When thermal ALD of Mo on Mo(110) from Mo(PhMe)2, then HCOOH (doses: 10 Pa for 2 s then 100 Pa for 10 s, with 5 s purges) is calculated with a mean-field microkinetic model on optB88-vdW//rev-vdW-DF2 (worse than guessing on published processes) (remark: this model missed its lab check; the model has no sink for the precursor's carbon, so any that stays limits growth; saturation is unsure, as dense layers rebuild the surface; no growth of Mo, with solid C favoured; that may be false, as this functional puts deposition too far uphill), the net Mo gain per ALD cycle at a substrate temperature of 300 °C is 0.00 atoms/nm².